| Formula | Theory | Remark | Result |
|---|---|---|---|
| Se on P's site in free-standing monolayer phosphorene | rev-vdW-DF2 | not checked against measurements | formation energy when neutral (from solid Se and black P) 0.90 eV; formation energy when neutral (with P from the monolayer itself and the rest from the elements) 1.00 eV |
| Ta on Mo's site in free-standing monolayer MoS2 (2H) under 2% biaxial tension | rev-vdW-DF2 | not checked against measurements | E_f (q = 0) relative to bcc Ta and bcc Mo -0.51 eV |
| F_S defect in a free-standing 1T-HfS2 monolayer | r2SCAN+rVV10 | depends on the cell's size; a lower bound, as the guest's own compounds aren't counted; not checked against measurements | formation energy in charge state 0, Hf-rich conditions, with F in equilibrium with F2 gas -4.61 eV; formation energy in charge state 0, S-rich conditions, with F in equilibrium with F2 gas -2.00 eV |
| Cr_Mo in free-standing monolayer 2H-MoSe2 | HSE06 | a hybrid suits the metal reservoir poorly; a lower bound, as the guest's own compounds aren't counted; not checked against measurements | formation energy of the neutral defect under Mo-rich conditions, with μ_Cr referenced to bcc Cr 1.50 eV; formation energy of the neutral defect under Se-rich conditions, with μ_Cr referenced to bcc Cr -0.81 eV |
| interstitial Pd inside the layer in free-standing monolayer 2H-WSe2 | HSE06 | the same atoms are lower as another defect; a hybrid suits the metal reservoir poorly; not checked against measurements | uncharged-defect formation energy (μ_Pd from bulk fcc Pd) 5.33 eV |
| an adatom of O on free-standing monolayer WS2 (2H) under 4% biaxial tension | r2SCAN+rVV10 | not checked against measurements | defect formation energy in the neutral charge state, with the chemical potential set by O2 gas -0.52 eV |
| Te interstitial within a freestanding 2H-WTe2 monolayer | rev-vdW-DF2 | the same atoms are lower as another defect; not checked against measurements | charge-neutral formation energy relative to the elemental solid of Te 3.59 eV |
| Zr substituting for Cl in an isolated β-ZrNCl monolayer | HSE06 | depends on the cell's size; not checked against measurements | formation energy when neutral (from hcp Zr and Cl2 gas) 6.31 eV |